DFT results

SrIn<sub>2</sub>As<sub>2</sub> (P6<sub>3</sub>/mmc) by PBE => calculated VBM–CBM gap 0.00 eV
Hf<sub>2</sub>Zr<sub>2</sub>Te<sub>3</sub>Se<sub>3</sub>S<sub>2</sub>, freestanding sheet by LDA => calculated VBM–CBM gap 0.15 eV
WMoTe<sub>4</sub> (Cm) by HSE06@PBE => calculated VBM–CBM gap 1.05 eV
rhombohedral NaNbO<sub>3</sub> (11-20) surface (R3c), thickness t = 11.0 Å by PBE0@PBE => calculated VBM–CBM gap 5.19 eV; vs lab value: bulk NaNbO3 (Pbcm): band gap = 3.48 eV
ferroelectric LiTaO<sub>3</sub> (R3c) by TPSS => calculated VBM–CBM gap 3.80 eV; vs lab value: band gap = 4.8 eV
GeC (R-3m) by PBEsol => calculated VBM–CBM gap 0.42 eV
2H-SnS<sub>2</sub>, freestanding sheet, 4-layer by PBE0@PBE => calculated VBM–CBM gap 2.89 eV; vs lab value: SnS2 (P-3m1): band gap = 2.27 eV (monolayer)
SnBiSbTe4 (R3m), sheet, 2 layers by HSE03 => calculated VBM–CBM gap 0.60 eV
HfCoNiSi<sub>2</sub> (P4/nmm) by PBEsol => calculated VBM–CBM gap 0.00 eV
AuCuSb<sub>2</sub> (10-10) surface (P-3m1), thickness t = 11.3 Å by PBE => calculated VBM–CBM gap 0.00 eV
Mg<sub>5</sub>S<sub>3</sub>Se<sub>2</sub> (11-20) surface (R3m), thickness t = 6.2 Å by PBE+D3(BJ) => calculated VBM–CBM gap 2.97 eV
Al3PSbAs (Cm) by HSE06@PBE => calculated VBM–CBM gap 1.34 eV